First-principles data

We ran DFT-r2SCAN on CuNaO in I4/mmm and found that its electron effective mass m* is 0.65 m_0.